| compound | space group | system | theory | remark | result |
|---|---|---|---|---|---|
| 4H-carborundum | - | O_C-B_C pair, lowest-energy configuration for each charge state | DD-r²SCAN | not checked against measurements | lowest principal value of the elastic dipole (positive if it expands the crystal) (charge 0) 2.3 eV; middle principal value of the elastic dipole (positive if it expands the crystal) (charge 0) 4.9 eV; highest principal value of the elastic dipole (positive if it expands the crystal) (charge 0) 21.0 eV |
| gallium mononitride (GaN) | - | Co_Ga, lowest-energy configuration for each charge state | r2SCAN | not checked against measurements | lowest principal value of the elastic dipole (positive if it expands the crystal) (charge +1, Fermi level at the valence band top) -2.0 eV; middle principal value of the elastic dipole (positive if it expands the crystal) (charge +1, Fermi level at the valence band top) 1.0 eV; highest principal value of the elastic dipole (positive if it expands the crystal) (charge +1, Fermi level at the valence band top) 1.0 eV |
| aluminium nitride (AlN) | - | O_N-B_Al pair, lowest-energy configuration for each charge state | r2SCAN | not checked against measurements | lowest principal value of the elastic dipole (positive if it expands the crystal) (charge -1, Fermi level at the valence band top) -11.1 eV; middle principal value of the elastic dipole (positive if it expands the crystal) (charge -1, Fermi level at the valence band top) -7.8 eV; highest principal value of the elastic dipole (positive if it expands the crystal) (charge -1, Fermi level at the valence band top) 8.2 eV |
| α-quartz silicon(IV) oxide | P3₂21 | Cd_Si, lowest-energy configuration for each charge state | DD-r²SCAN | the supercell may bias an open shell's anisotropy; not checked against measurements | lowest principal value of the elastic dipole (positive if it expands the crystal) (charge -1, Fermi level at the valence band top) 0.8 eV; middle principal value of the elastic dipole (positive if it expands the crystal) (charge -1, Fermi level at the valence band top) 3.9 eV; highest principal value of the elastic dipole (positive if it expands the crystal) (charge -1, Fermi level at the valence band top) 12.0 eV |
| α-quartz germanium(IV) oxide | - | N_O, lowest-energy configuration for each charge state | DD-r²SCAN | not checked against measurements | lowest principal value of the elastic dipole (positive if it expands the crystal) (charge -1, Fermi level at the valence band top) -1.9 eV; middle principal value of the elastic dipole (positive if it expands the crystal) (charge -1, Fermi level at the valence band top) 0.4 eV; highest principal value of the elastic dipole (positive if it expands the crystal) (charge -1, Fermi level at the valence band top) 2.1 eV |
| monoclinic hafnium(IV) oxide | - | Li_Hf, lowest-energy configuration for each charge state | DD-r²SCAN | not checked against measurements | lowest principal value of the elastic dipole (positive if it expands the crystal) (charge -1, Fermi level at the valence band top) -6.7 eV; middle principal value of the elastic dipole (positive if it expands the crystal) (charge -1, Fermi level at the valence band top) 1.4 eV; highest principal value of the elastic dipole (positive if it expands the crystal) (charge -1, Fermi level at the valence band top) 10.6 eV |
| monoclinic zirconium(IV) oxide | P2₁/c | v_Zr-v_O pair, lowest-energy configuration for each charge state | DD-r²SCAN | not checked against measurements | lowest principal value of the elastic dipole (positive if it expands the crystal) (charge -2, Fermi level at the valence band top) 0.3 eV; middle principal value of the elastic dipole (positive if it expands the crystal) (charge -2, Fermi level at the valence band top) 3.7 eV; highest principal value of the elastic dipole (positive if it expands the crystal) (charge -2, Fermi level at the valence band top) 10.6 eV |
| aluminium arsenide (AlAs) | - | v_As-C_As pair, lowest-energy configuration for each charge state | r2SCAN | the pair may not be bound; not checked against measurements | lowest principal value of the elastic dipole (positive if it expands the crystal) (charge -2, Fermi level at the valence band top) -28.6 eV; middle principal value of the elastic dipole (positive if it expands the crystal) (charge -2, Fermi level at the valence band top) -27.1 eV; highest principal value of the elastic dipole (positive if it expands the crystal) (charge -2, Fermi level at the valence band top) -13.6 eV |
| monoclinic gallium sesquioxide | - | S_O, lowest-energy configuration for each charge state | r2SCAN | not checked against measurements | lowest principal value of the elastic dipole (positive if it expands the crystal) (charge 0) 10.1 eV; middle principal value of the elastic dipole (positive if it expands the crystal) (charge 0) 12.6 eV; highest principal value of the elastic dipole (positive if it expands the crystal) (charge 0) 17.4 eV |
| bixbyite diindium trioxide | Ia3̄ | Fᵢ, lowest-energy state along the hop path | r2SCAN | not checked against measurements | lowest principal value of the elastic dipole (positive if it expands the crystal) (charge -1, Fermi level at the valence band top) 4.2 eV; middle principal value of the elastic dipole (positive if it expands the crystal) (charge -1, Fermi level at the valence band top) 8.1 eV; highest principal value of the elastic dipole (positive if it expands the crystal) (charge -1, Fermi level at the valence band top) 8.1 eV |
| cubic yttrium sesquioxide | - | v_Y-Ge_Y pair, lowest-energy state along the hop path | r2SCAN | a rival form or path lies close; not checked against measurements | lowest principal value of the elastic dipole (positive if it expands the crystal) (charge -2, Fermi level at the valence band top) -7.6 eV; middle principal value of the elastic dipole (positive if it expands the crystal) (charge -2, Fermi level at the valence band top) -3.7 eV; highest principal value of the elastic dipole (positive if it expands the crystal) (charge -2, Fermi level at the valence band top) -0.1 eV |
| beta-trisilicon tetranitride | - | Pdᵢ, lowest-energy state along the hop path | r2SCAN | not checked against measurements | lowest principal value of the elastic dipole (positive if it expands the crystal) (charge 0) 4.6 eV; middle principal value of the elastic dipole (positive if it expands the crystal) (charge 0) 4.6 eV; highest principal value of the elastic dipole (positive if it expands the crystal) (charge 0) 5.7 eV |
| zinc-blende GaAs | F-43m | N on As's site next to interstitial H, in its lowest form at each charge | HSE06 | - | lowest principal value of the elastic dipole (positive if it expands the crystal) (charge +1, Fermi level at the valence band top) -7.8 eV; middle principal value of the elastic dipole (positive if it expands the crystal) (charge +1, Fermi level at the valence band top) -7.8 eV; highest principal value of the elastic dipole (positive if it expands the crystal) (charge +1, Fermi level at the valence band top) 3.6 eV |
| zinc monoxide (ZnO) | - | v_Zn-Ca_Zn pair, lowest-energy state along the hop path | HSE06 | a rival form or path lies close; not checked against measurements | lowest principal value of the elastic dipole (positive if it expands the crystal) (charge -2, Fermi level at the valence band top) 0.8 eV; middle principal value of the elastic dipole (positive if it expands the crystal) (charge -2, Fermi level at the valence band top) 10.8 eV; highest principal value of the elastic dipole (positive if it expands the crystal) (charge -2, Fermi level at the valence band top) 10.9 eV |
| hafnium zirconate (HfZrO₄) | Pc | N_O-Al_Hf pair, chemically ordered alloy, most stable configuration at every charge state | HSE06 | the supercell may bias an open shell's anisotropy; not checked against measurements | lowest principal value of the elastic dipole (positive if it expands the crystal) (charge +3, Fermi level at the valence band top) -0.6 eV; middle principal value of the elastic dipole (positive if it expands the crystal) (charge +3, Fermi level at the valence band top) 3.1 eV; highest principal value of the elastic dipole (positive if it expands the crystal) (charge +3, Fermi level at the valence band top) 8.0 eV |
| cubic scandium sesquioxide | Ia3̄ | v_Sc, lowest-energy configuration for each charge state | HSE06 | not checked against measurements | lowest principal value of the elastic dipole (positive if it expands the crystal) (charge -3, Fermi level at the valence band top) 9.3 eV; middle principal value of the elastic dipole (positive if it expands the crystal) (charge -3, Fermi level at the valence band top) 9.3 eV; highest principal value of the elastic dipole (positive if it expands the crystal) (charge -3, Fermi level at the valence band top) 17.4 eV |
| diamond cubic Si | Fd-3m | Al on Si's site next to a vacancy of Si, in the lowest form on its migration path | DD-r²SCAN | the same calculation in r2SCAN missed its lab check | lowest principal value of the elastic dipole (positive if it expands the crystal) (charge 0) -21.6 eV; middle principal value of the elastic dipole (positive if it expands the crystal) (charge 0) -10.4 eV; highest principal value of the elastic dipole (positive if it expands the crystal) (charge 0) -4.7 eV |
| indium gallium zinc oxide (InGaZnO₄) | P2/m | Crᵢ, ordered cations, minimum-energy point on the diffusion path | HSE06 | depends on the cell's size; a rival form or path lies close; the supercell may bias an open shell's anisotropy; not checked against measurements | lowest principal value of the elastic dipole (positive if it expands the crystal) (charge +3, Fermi level at the valence band top) 6.0 eV; middle principal value of the elastic dipole (positive if it expands the crystal) (charge +3, Fermi level at the valence band top) 13.8 eV; highest principal value of the elastic dipole (positive if it expands the crystal) (charge +3, Fermi level at the valence band top) 54.5 eV |
| sinoite (disilicon dinitride oxide) | - | Hᵢ-O_N pair, lowest-energy configuration for each charge state | DD-r²SCAN | not checked against measurements | lowest principal value of the elastic dipole (positive if it expands the crystal) (charge 0) -3.6 eV; middle principal value of the elastic dipole (positive if it expands the crystal) (charge 0) 1.3 eV; highest principal value of the elastic dipole (positive if it expands the crystal) (charge 0) 12.4 eV |
| MnP-type nickel monosilicide | Pnma | Fᵢ, lowest-energy state along the hop path | PBEsol | a rival form or path lies close; not checked against measurements | lowest principal value of the elastic dipole (positive if it expands the crystal) 12.8 eV; middle principal value of the elastic dipole (positive if it expands the crystal) 17.7 eV; highest principal value of the elastic dipole (positive if it expands the crystal) 22.6 eV |
| CuAu-I ordered InGaAs2 | P-4m2 | vacancy of Ga next to interstitial H, an ordered alloy, in its lowest form at each charge | DD-r²SCAN | not checked against measurements | lowest principal value of the elastic dipole (positive if it expands the crystal) (charge -2, Fermi level at the valence band top) -3.7 eV; middle principal value of the elastic dipole (positive if it expands the crystal) (charge -2, Fermi level at the valence band top) -3.1 eV; highest principal value of the elastic dipole (positive if it expands the crystal) (charge -2, Fermi level at the valence band top) -0.2 eV |
| diamond (carbon) | - | Bᵢ, lowest-energy state along the hop path | PBEsol | the same calculation in r2SCAN missed its lab check | lowest principal value of the elastic dipole (positive if it expands the crystal) (charge -1, Fermi level at the valence band top) 20.2 eV; middle principal value of the elastic dipole (positive if it expands the crystal) (charge -1, Fermi level at the valence band top) 20.9 eV; highest principal value of the elastic dipole (positive if it expands the crystal) (charge -1, Fermi level at the valence band top) 62.5 eV |
| alpha-aluminum(III) oxide | - | Ta_Al, lowest-energy configuration for each charge state | HSE06 | the supercell may bias an open shell's anisotropy; not checked against measurements | lowest principal value of the elastic dipole (positive if it expands the crystal) (charge 0) 15.9 eV; middle principal value of the elastic dipole (positive if it expands the crystal) (charge 0) 17.9 eV; highest principal value of the elastic dipole (positive if it expands the crystal) (charge 0) 17.9 eV |
| θ-TaN | P-6m2 | O on N's site next to a vacancy of N, in the lowest form on its migration path | PBEsol | a rival form or path lies close; not checked against measurements | lowest principal value of the elastic dipole (positive if it expands the crystal) -1.5 eV; middle principal value of the elastic dipole (positive if it expands the crystal) -1.5 eV; highest principal value of the elastic dipole (positive if it expands the crystal) 3.4 eV |
| rock-salt TaC | Fm-3m | O on C's site next to a vacancy of C, in the lowest form on its migration path | PBEsol | not checked against measurements | lowest principal value of the elastic dipole (positive if it expands the crystal) -2.4 eV; middle principal value of the elastic dipole (positive if it expands the crystal) -1.5 eV; highest principal value of the elastic dipole (positive if it expands the crystal) -1.3 eV |
| elemental rhodium (Rh) | - | v_Rh-Co_Rh pair, lowest-energy state along the hop path | RPBE | the same calculation in PBEsol missed its lab check | lowest principal value of the elastic dipole (positive if it expands the crystal) -10.8 eV; middle principal value of the elastic dipole (positive if it expands the crystal) -10.4 eV; highest principal value of the elastic dipole (positive if it expands the crystal) -9.6 eV |